Simulation summary

## cubic K₂SeBr₆ (potassium hexabromoselenate) (Fm3̄m), biaxially strained by +1% in the (001) plane
PBE results
theoretical band gap: 1.53 eV